First-principles data

[PBEsol] trigonal FeCoO2 (#164): total magnetic moment per atom = 1.7 μB per atom